| formula | space group | method | remark | net magnetization [Bohr magnetons per atom] |
|---|---|---|---|---|
| tetragonal Fe₃GaAl₂ | P4/mmm | HSE06 | doubtful: it relaxed to a cell whose proportions differ from the given one's by over 8% | 1.35 |